Calculated properties

Task: estimate the HSE06, with a core hole result for trigonal barium zincate (space group P3121).
Answer: range of the O 1s binding energies over the sites in HSE06 0.00 eV

Task: estimate the HSE06, with a core hole result for InTaO3 (space group R-3) (element: O).
Answer: range of the O 1s binding energies over the sites in HSE06 0.00 eV

Q: What does HSE06, with a core hole give for rhombohedral SnHfAl15La15O48 (space group R3) (element: O)?
A: The range of the O 1s binding energies over the sites in HSE06 is 0.55 eV.

Q: What does HSE06, with a core hole give for monoclinic W2Sn3O9 (space group P21/c) (element: O)?
A: The range of the O 1s binding energies over the sites in HSE06 is 0.84 eV.

Task: estimate the HSE06, with a core hole result for Ba4Al8O15 (space group P6322) (element: O).
Answer: range of the O 1s binding energies over the sites in HSE06 0.42 eV